Calculated properties

1. the transition state of the gas-phase silylation NbBr5 + Si2Cl6 → Nb(SiCl3)Br4 + SiBrCl3, singlet path: ωB97X-D3(BJ) Nb-Br distance (breaking bond) 2.81 Å, Nb-Br Mayer bond order (breaking bond) 0.50, Si-Si distance (breaking bond) 2.72 Å, Si-Si Mayer bond order (breaking bond) 0.53, Nb-Si distance (forming bond) 3.29 Å, Nb-Si Mayer bond order (forming bond) 0.20
2. gas-phase protonolysis TS for NbBr5 + (CH3)2NNH2 → Nb(CH3N(CH3)NH)Br4 + HBr, singlet path: ωB97X-D3(BJ) Nb-Br distance (breaking bond) 2.91 Å, Nb-Br Mayer bond order (breaking bond) 0.54, H-N distance (breaking bond) 1.40 Å, H-N Mayer bond order (breaking bond) 0.23, Nb-N distance (forming bond) 2.10 Å, Nb-N Mayer bond order (forming bond) 1.22